rSCAN predicts that C4H4Cl2 (P-1) (at 3 GPa) has an electron band mass of 0.94 m0.